Calculated properties

According to r2SCAN+rVV10, AuZn4Cd11Te16 (I-42m) has a shear modulus μ of 14 GPa and an elastic modulus of 37 GPa.

According to r2SCAN+rVV10, AgIrSc2 (Fm-3m) has a shear modulus μ of 41 GPa and an elastic modulus of 112 GPa.